DFT results

compound, case, functional, remark, segregation energy from an interstitial site in bulk Al3Sc (negative if bound) (most stable site) [eV]
F interstitial at the coincidence-lattice interface between Al3Sc(111) and N-terminated wurtzite AlN(000-1), "1 solute per 1.16 nm², 4:13 surface unit cell match, twist angle 13.9°, AlN strain 3.2% and 3.2%", PBEsol, "not checked against measurements; an idealized interface, with no sites tried inside the AlN", -2.22